First-principles data

formula & case & functional & remark & result \\
\hline
non-crystalline SiO$_{2}$ with 4.1 surface OH groups per square nanometer & reaction O-H* + TiCl4 → O-TiCl3* + HCl at a full inhibitor layer of acetic acid (bound by AcOH + OH* → C2H3O2* + H2O; 3.4 per nm²), 1.45 nm² slab cell, gas phase at 10 Pa & transition-state theory on ωB97M-V//r2SCAN+rVV10 & not checked against measurements; one patch of a glass that a learned potential made; the slab has a lower form; with estimated vibrations & Arrhenius activation energy of the reaction from the adsorbed state (250 °C) 1.41 eV; log10 of the rate constant of the reaction from the adsorbed state in s⁻¹ (250 °C) -0.5; log10 of the reverse rate constant in s⁻¹ (250 °C) 6.2; log10 of the reaction probability per collision (250 °C) -9.9 \\
amorphous InGaZnO4 of low density (4.75 g/cm³) & O atom (bonded to 1 In, 1 Ga and 1 Zn; to 2 In, 1 Ga and 1 Zn without the defect; 2.36 Å from the defect) at an O vacancy (charge +2; the missing O was bonded to 2 In and 1 Zn; nearest metals In at 2.2 Å, Zn at 2.3 Å, In at 2.4 Å, Ga at 3.2 Å and In at 3.5 Å) & r2SCAN meta-GGA & not checked against measurements; a learned potential made the glass; includes a lasting rearrangement of the glass; without the cell's charged background, about 0.2 eV higher per unit of positive charge; with the core hole its sign may differ & initial-state O 1s binding-energy shift (relative to its element's mean in the defect-free film) 0.36 eV; initial-state O 1s binding-energy shift (relative to the same atom without the defect) 0.39 eV \\